Calculated properties

gaseous GeH2Et2, name: diethylgermane | G0W0@ωB97X-D3(BJ)//ωB97X-D3(BJ) (remark: not checked against measurements) | BE of occupied level 10 (levels counted from the highest, degeneracies grouped) 20.3 eV | BE of occupied level 11 (levels counted from the highest, degeneracies grouped) 20.6 eV | BE of occupied level 12 (levels counted from the highest, degeneracies grouped) 24.1 eV